| compound | case | functional | remark | result |
|---|---|---|---|---|
| bare Si(100), with buckled dimers (p(2×2)) | reaction GaEt3 → GaEt2* + Et* (dissociative adsorption), 1.18 nm² cell | r²SCAN+rVV10 | - | change in the cell's outward dipole (with the products adsorbed, from the surface before the step) 0.46 e Å |
| diffusion of the pair of substitutional Sb and a vacancy on Si sites in bulk C11b WSi2 | - | RPBE | not checked against measurements | migration barrier 0.98 eV |
| interstitial H in amorphous SnO2 | mean over O sites bonded to 2 Sn | r2SCAN meta-GGA | a learned potential made the glass; not checked against measurements | energy relative to the average O site (charge +1) -0.55 eV |
| grain boundary diffusion of Sb along the Σ5 (310)[001] symmetric tilt grain boundary in fcc Rh | - | GGA-PBEsol | the same calculation in r2SCAN missed its lab check | energy of the substitutional Sb above the most stable state of Sb there 0.00 eV; energy of the pair of substitutional Sb and a vacancy on Rh sites above the most stable state of Sb there 0.84 eV; energy of the Sb interstitial or interstitialcy above the most stable state of Sb there 1.17 eV |